Computed values

crystal & symmetry & case & functional & remark & surface energy [J/m2] \\
\hline
orthorhombic rubidium titanium fluoride Rb$_{2}$TiF$_{5}$(010) slab & #71 & 6.3 Å thick & HSE06 & doubtful: it includes the strain energy of another functional's geometry & 0.43 \\
orthorhombic cerium iridium antimonide CeIrSb(010) slab & #62 & 4.5 Å thick & r2SCAN & - & 1.04 \\
tetragonal cerium titanium germanide CeTiGe(100) slab & #139 & 6.0 Å thick & PET-OMat-S (machine-learned potential) & - & 1.12 \\
rhombohedral IrRhNi$_{2}$Al$_{4}$ intermetallic & #166 & (11$\bar{2}$0) surface, 6.2 Å thick & HSE06 & doubtful: it includes the strain energy of another functional's geometry & 1.66 \\
monoclinic CaAgGa$_{4}$ intermetallic & #12 & (001) surface, 15.5 Å thick & HSE06 & doubtful: it includes the strain energy of another functional's geometry & 0.95 \\
rhombohedral Ca$_{2}$NiCu intermetallic & #160 & (11$\bar{2}$0) surface, 8.1 Å thick & LDA & doubtful: it includes the strain energy of another functional's geometry & 0.96 \\
AlP & P42/mnm & (001) surface, 15.6 Å film & rSCAN & doubtful: it includes the strain energy of another functional's geometry & 0.94 \\
hexagonal TiPd$_{2}$In intermetallic & #194 & (11$\bar{2}$0) surface, 8.7 Å thick & BEEF-vdW & doubtful: it includes the strain energy of another functional's geometry & 1.38 \\